crystal & space group & functional & atomic volume [Å³ per atom] \\
\hline
Ca2Cu3ZnSi4 & P-4m2 & DFT-r2SCAN & 16.3 \\